Simulation summary

| Crystal | Symmetry | Method | Mean longitudinal polar phonon [meV] |
|---|---|---|---|
| Ba2PdZrO6 | Fm-3m | r2SCAN meta-GGA | 67 |